Simulation summary

Be₁₀Se₁₁ [#12]
functional: HSE06
calculated band gap: 0.64 eV

half-Heusler CdCuSb
functional: PBEsol
total magnetic moment per atom: 0.00 μB/atom

Li5AlO4 [Pmmn]
functional: r2SCAN
E_ST (hole): 0.93 eV
hole polaron level depth (ε_pol − E_VBM): 2.34 eV

Na₂S·5H₂O [#63]
functional: r2SCAN
elastic shear modulus: 12 GPa
E: 32 GPa

C₇Sc₆Ti₃ [#162]
functional: r2SCAN
volumetric mass density: 3.83 g/cm³
ΔE vs. competing phases: 69 meV/atom
atomisation energy per atom: 6.41 eV atom⁻¹
electronic density of states at the Fermi level N(E_F): 0.17 per eV per atom

SrSiN2 [P21/c], (100) surface
functional: r2SCAN
remark: on (100), next to N and Sr
dissociative adsorption barrier of gas-phase H₂ (r2SCAN): 0.04 eV
ΔE‡_diss(H₂*, r²SCAN): 0.13 eV
H₂ dissociation TS energy (r2SCAN): 0.04 eV
energy of dissociatively adsorbed H₂ with adjacent fragments, using the r²SCAN functional: -0.27 eV

Hg₄K₇Te₄Tl [#215]
functional: r2SCAN+rVV10
remark: with spin-orbit coupling
ΔE vs. competing phases: 31 meV/atom

Be₂MgTe₄Zn [#4]
functional: derived from a search for surface states (r2SCAN)
remark: may differ on a face or cut of like energy
bulk bandgap retention at the surface with a semilocal functional: 100 %